Simulation summary

[r2SCAN] okayamalite (B₂Ca₂O₇Si): Debye-averaged speed of sound = 5.90 km s⁻¹, maximum sound velocity over all directions = 9.88 km s⁻¹, slowest speed of sound in any crystal direction = 4.88 km s⁻¹, polycrystalline acoustic impedance = 30.5 MRayl, Cahill minimum thermal conductivity κ_min at 300 K = 1.60 W/mK
[r²SCAN+rVV10] Pb3GeSe4 (Pm-3m): mean atomic volume = 27.4 A^3/atom